Calculated properties

Calculations on NaO₂Y (R3̄m, rhombohedral) with r2SCAN+rVV10 yield a formation energy of -3.09 eV per atom. With r2SCAN+rVV10, we obtain for Ca₂HfN₂ (R3̄m, rhombohedral) a difference in reflectivity between polarization directions at a wavelength of 1064 nm of 51 points. Calculations on CsIn3Sb2Te2 (I-4m2) (temperature: 300) with r2SCAN+rVV10 yield a c-axis lattice thermal conductivity at room temperature from the Boltzmann transport equation with r2SCAN of 0.76 W/(m K). Calculations on Pd2B (Pnnm) with r2SCAN yield a formation energy of -0.28 eV per atom. Calculations on As₄BeGa₂Sn (I4̄2m, tetragonal) with HSE06 yield a theoretical smallest direct gap of 1.55 eV. With HSE06, we obtain for B₂O₇Si₂ (Pmn2₁, orthorhombic) a theoretical smallest direct gap of 8.29 eV, a calculated density of 2.54 g/cm3 and a decomposition energy (negative if stable) of 91 meV/atom. Calculations on Ti6Nb2CN7 (Imm2) with r2SCAN yield a calculated density of 6.11 g/cm3, an E_coh of 6.79 eV per atom and a Fermi-level density of states of 0.382 per eV per atom. Calculations on the Au₅CuZr₃ (110) surface (I4mm, tetragonal) with r2SCAN yield a surface energy σ of 1.24 J/m^2. With r2SCAN+U, we obtain for Cu2PuO4 (I41/a) a formation energy of -1.96 eV per atom. Calculations on Ag₂O₁₂V₃YZn₂ (I4₁/acd, tetragonal) (temperature: 300) with r2SCAN yield a c-axis lattice thermal conductivity at room temperature from the Boltzmann transport equation with r2SCAN of 1.66 W/(m K). With r2SCAN, of the electrons alone, at long wavelengths, we obtain for Ge₅S₁₈ (P2, monoclinic) a n_max − n_min of 0.318 and a refraction index of 2.135. With PBEsol, we obtain for the GeTa₃ (110) surface (P4₂/n, tetragonal) a workfunction of 3.85 eV. Calculations on C₃Nb₂Zr (P4/nmm, tetragonal) (spin-orbit: if heavy) with anisotropic Eliashberg theory in r2SCAN yield an anisotropic Eliashberg T_c (r2SCAN, with any spin-orbit correction) of 16.1 K. With r2SCAN, we obtain for CsCl-type IrLu a calculated density of 16.43 g/cm3, a decomposition energy (negative if stable) of -99 meV/atom, an E_coh of 6.74 eV per atom and a Fermi-level density of states of 0.31 per eV per atom. Calculations on NiGaSi (F-43m) with r2SCAN yield a modulus of elasticity in shear of 52 GPa and a Young's modulus of 139 GPa. Calculations on AsSeSn₂ (R3̄m, rhombohedral) with PBEsol yield a modulus of elasticity in shear of 19 GPa and a Young's modulus of 51 GPa.